DFT results

RPBE run on B solute at the Σ7(0001) twist GB in hcp Ru, 0.75 solute atoms/nm² (remark: the same calculation in r2SCAN missed its lab check) finished: lowest segregation energy E_seg,min with respect to the most stable solute site in bulk Ru (negative if bound) = -1.22 eV